Calculated properties

| crystal | space group | theory | formation energy [eV per atom] |
|---|---|---|---|
| Tl2PbNi2O6 | C2/m | r2SCAN+U | -0.9 |
| C₆H₆CdN₄O₄ | P1̄, triclinic | r2SCAN+rVV10 | -0.3 |